Formula; Space group; Theory; Density [g/cm³]; Energy above competing phases [meV/atom]; Cohesive energy [eV/atom]
AgZn3InS5; P1; r2SCAN meta-GGA; 4.48; 15; 3.24